a lone Hf adatom on suspended monolayer graphene with a Stone-Wales defect was studied in r2SCAN+rVV10 (remark: this method missed its lab check), where its binding energy (at its deepest site, against the free atom, positive if bound) equals 3.64 eV, its energy relative to the free atom (at the transition state for passing through) equals -0.32 eV, its energy relative to bulk Hf (at its deepest site) equals 3.05 eV, its energy relative to bulk Hf (at the transition state for passing through) equals 6.37 eV, its energy relative to an adatom on the pristine sheet (at its deepest site) equals -2.00 eV and its energy relative to an adatom on the pristine sheet (at the transition state for passing through) equals 1.32 eV. the Σ39 (752)[-111] symmetric tilt grain boundary in fcc Ir was studied in r²SCAN (remark: this method missed its lab check), where its grain boundary energy equals 1.824 J/m² and its excess volume per area equals 0.34 Å. Within RPBE on rescaled r2SCAN geometries, an additional Cl atom in a-TaN (in one cell, at the highest saddle of the easiest endless path, with nearby atoms Ta 2.36, Ta 2.38, N 2.44, Ta 2.44, N 2.50, N 2.57, N 2.64, N 2.68, Ta 2.69 Å away, without zero-point energy) (remark: not checked against measurements; the glass itself settled at a site, which makes this unsure; the glass itself settled at a saddle, which makes this unsure; a most stable site has a host atom moved to another place, and a lower one may have been missed; for H in metallic glasses such barriers are mostly above the measured ones; a learned potential made the glass) is found to have an activation energy of diffusion of 3.88 eV. interstitial Cu in amorphous Ta39Al14N47 (initial guess: largest voids, structure relaxed, mean across sites) was studied in RPBE on r2SCAN geometries (remark: the same calculation in r2SCAN missed its lab check; a learned potential made the glass; single hops understate the barrier to diffusion), where its barrier of the easiest single hop equals 1.10 eV and its solution energy at the easiest hop's saddle (against bulk Cu) equals 2.56 eV. Within PBEsol on r2SCAN+rVV10 geometries, a slab model of the monoclinic ZrO2 (-101) surface (P21/c, free-standing, 8 cation layers) (+1.5% in-plane biaxial strain, unpassivated) (remark: not checked against measurements) is found to have a surface energy (mean of both faces, relative to the equally strained crystal) of 1.26 J/m², an energy relative to the bulk monoclinic (P21/c) phase without strain of 384.5 meV per cation, an energy of the equally strained crystal that it was cut from relative to the bulk monoclinic (P21/c) phase without strain of 25.7 meV per cation and a magnitude of the difference between its faces' vacuum levels of 0.00 eV. Within r2SCAN + Landauer transport, interstitial C at the (011) twin boundary of C54-TiSi2 (0.88 solute atoms per square nanometre, a-axis shortest, c-axis longest) (remark: this method missed its lab check on pure metals' clean boundaries) is found to have a specific resistance added to the clean boundary's of 0.334 fΩ m², a specific resistance of 1.16 fΩ m², a mean electron reflection probability of 41.5 % and a Landauer conductance per area of 0.3581 ×10¹⁵ S/m². Within DD-PBE0 on HSE06 geometries, a substitutional iron impurity at the indium site in bixbyite In2O3 (#206) (charge 0, spin 5/2, on the In site with 6 O at a mean 2.19 Å, about C2 symmetry, nucleus: In with 6 O at 2.13 to 2.24 Å, 3.83 Å from the atom with the most spin, mean of 2 alike) (remark: the sign means little, as η is near 1) is found to have a quadrupole coupling eQVzz/h of ¹¹⁵In of -103 MHz. Within r2SCAN-D4/SMD//B3LYP-D4 with no outer waters, the aqueous equilibrium [Ga(H2O)6]³⁺ + N2H4 ⇌ [Ga(N2H5)(OH)(H2O)4]³⁺ + H2O (ligand, in any protonation state: hydrazine) (remark: the same calculation in ωB97M-V/SMD missed its lab check; the method's mean absolute error on like measurements is 8.8 log units) is found to have a log10 of the binding constant at 25 °C of 8.3. the H-loss channel forming WH⁻ in DEA to gaseous WH2 was studied in r2SCAN-D4//ωB97X-D3(BJ) (remark: not checked against measurements), where its thermochemical threshold energy at 0 K equals 2.09 eV. Within r2SCAN+rVV10, the removal of one surface atom as H2O(g) on hydroxylated wurtzite ZnO(0001) (5.6 bridging OH/nm²) following adsorption of 0.9 HCl/nm² (periodic surface cell, 1.08 nm² in area) (remark: not checked against measurements; a rebuilt layer, which a real surface needn't reach; an upper bound; the polar slab has an unscreened field) is found to have a removal energy (at the easiest site found, with any ligands taken from the surface) of 1.30 eV. Within HSE06-D3//r2SCAN+rVV10, F2 on mono-H-terminated Si(100)-(2×1), both dimer atoms carrying one H each (coverage 0.85 per nm², reacted: split into 2 × F (on Si), 1 F-F bond opened) (remark: not checked against measurements) is found to have a reactive adsorption energy from the gas (negative if exothermic) of -8.05 eV. Within ωB97M-V//ωB97X-D3(BJ), gaseous HfCpBr3 (name: tribromo(cyclopentadienyl)hafnium) is found to have a Hf 5d share of the extra electron's orbital in the relaxed anion of 52 %, a C 2p share of the extra electron's orbital in the relaxed anion of 20 %, a Br 4p share of the extra electron's orbital in the relaxed anion of 14 %, a share of the extra electron's orbital in the relaxed anion that lies outside the free atoms' occupied shells of 12 % and a root-mean-square radius of the extra electron's orbital in the relaxed anion of 2.0 Å. Within r2SCAN+rVV10, a neutral In atom on Si's site in Cl-terminated Si(001)-(2×1) (slab model with a 2.36 nm² lateral cell) is found to have a mean length of the In atom's bonds to the host (in the top atomic layer) of 2.65 Å, a mean length of the In atom's bonds to the host (in the second atomic layer) of 2.58 Å, a mean length of the In atom's bonds to the host (in the third atomic layer (between the dimer rows)) of 2.55 Å, a mean length of the In atom's bonds to the host (in the third atomic layer (under a dimer row)) of 2.55 Å, a mean length of the In atom's bonds to the host (in the fourth atomic layer (between the dimer rows)) of 2.56 Å and a mean length of the In atom's bonds to the host (in the fourth atomic layer (under a dimer row)) of 2.52 Å. Within HSE, C on O's site next to a vacancy of O in HfZrO4 (Pc) (polar orthorhombic phase, Hf and Zr in alternate (001) planes, charge -1, spin 1/2, on the O site with 1 Hf and 2 Zr at a mean 2.11 Å and the O site with 2 Hf and 2 Zr at a mean 2.19 Å, about C1 symmetry, nucleus: C with 2 Zr at 2.08 to 2.18 Å and 2 Hf at 2.12 to 2.15 Å, part of the defect, 4.43 Å from the atom with the most spin) (remark: this charge is never the stable one) is found to have an isotropic ¹³C hyperfine coupling a of 7.55 MHz, an axial ¹³C hyperfine coupling b (A∥ = a + 2b) of 4.75 MHz, a net spin on the atom (in its Voronoi cell) of 0.061 electrons, a net s spin on the atom (in its PAW sphere) of 0.002 electrons and a net p spin on the atom (in its PAW sphere) of 0.021 electrons. Within GGA-PBEsol, a (100) superlattice of rutile TiO2 and HfO2 (3 and 3 cation planes in turn, stress-free, space group P2, the ideal rutile cell's axes) (remark: not checked against measurements) is found to have a lattice constant a of 4.709 Å, a lattice constant b of 4.697 Å, a lattice constant c of 3.123 Å, a volume per formula unit of 34.54 Å³ and a largest deviation of a cell angle from 90° of 0.4 degrees. Al/Ir-terminated IrAl(110) with adsorbed Al(CH2CHCH2)(CH3)2 was studied in optB88-vdW//rev-vdW-DF2 (remark: the same calculation in rev-vdW-DF2 missed its lab check; some starts fell apart, so it may be short-lived), where its adsorption energy (negative if bound) equals -2.64 eV and its formation energy (against Al(s), CH4(g) and H2(g)) equals 1.75 eV. Within rev-vdW-DF2, the band of the symmetric C-H stretch of CH2 bonded to C and S (one mode per cell) at the reacting site after the step EtSH → SEt* + H* (EtSH dissociates at a bond to H) on pristine Cu(111) (computational cell 0.9 nm² in area) (remark: such values missed their lab check in r2SCAN+rVV10; the product may have lower forms) is found to have a harmonic wavenumber of 2907 cm-1. The reaction [C7H5O2]* + Ru(tmm)(CO)3 → [C7H5O2]Ru(tmm)(CO)2* + CO (Ru(tmm)(CO)3 = tricarbonyl(trimethylenemethane)ruthenium) at a full inhibitor layer of benzoic acid (bound by PhCOOH + OH* → C7H5O2* + H2O; 0.7 per nm²) on methylated amorphous SiO2 (a model of SiOCH), with 2.8 Si-CH3 and 1.4 OH per nm² (1.45 nm² cell) was studied in r2SCAN+rVV10 (remark: not checked against measurements; an unconfirmed saddle; one patch of a glass that a learned potential made; the slab may have a lower form), where its transition-state energy (relative to the separated reactants) equals 1.35 eV and its activation barrier (from the adsorbed state) equals 1.95 eV. Within GGA-PBEsol, grain boundary diffusion of Se along the Σ5 (210)[001] symmetric tilt grain boundary in fcc Ag (remark: the same calculation in r2SCAN missed its lab check; may depend on the cell's width) is found to have an energy of the pair of substitutional Se and a vacancy on Ag sites above the most stable state of Se there of 0.09 eV. Within rev-vdW-DF2//r2SCAN+rVV10, the removal of one surface atom as ZnCl2(g) on restructured amorphous InGaZnO4 surface bearing OH groups following uptake of 1.7 HCl per nm² (periodic surface cell, 1.16 nm² in area) (remark: not checked against measurements; a rebuilt layer, which a real surface needn't reach; an upper bound; one patch of a glass that a learned potential made) is found to have a removal energy (at the easiest site found, with any ligands taken from the surface) of 3.72 eV. Within PBE0-D3(BJ)//ωB97X-D3(BJ), the gas-phase dissociative ionization e⁻ + MoO2Cl2(py) → MoO2Cl2 + pyridine⁺ + 2 e⁻ (py: pyridine) (remark: not checked against measurements) is found to have a thermochemical threshold energy at 0 K of 9.73 eV. Within RPBE//PBE0-D3(BJ), the gas-phase reaction MoO2Br2 → MoOBr2 + O (remark: not checked against measurements) is found to have a reaction enthalpy at 298 K of 621.6 kJ/mol. A phosphorus interstitial in zinc-blende InP (#216) (charge 0, spin 1/2, about Cs symmetry, nucleus: P with 4 In at 2.52 to 2.56 Å, 4.16 Å from the atom with the most spin, mean of 2 alike) was studied in PBEsol on HSE06 geometries, where its net spin on the atom (in its Voronoi cell) equals 0.012 electrons. Be on Si's site in beta-Si3N4 (P63/m) (with the pure elements as reservoirs) was studied in HSE (remark: not checked against measurements), where its formation energy with Fermi level in mid gap equals 0.83 eV, its most stable charge with Fermi level in mid gap equals -2 e, its formation energy with Fermi level at valence band top (charge 0) equals 4.36 eV, its formation energy with Fermi level at valence band top (charge -1) equals 5.04 eV and its formation energy with Fermi level at valence band top (charge -2) equals 6.59 eV.